Simulation summary

1. NbV4Fe5 in P4/mmm: PET-OMat-S (machine-learned potential) wavenumber of the lowest-lying optical phonon at the Brillouin zone centre (negative if imaginary) 69.20 1/cm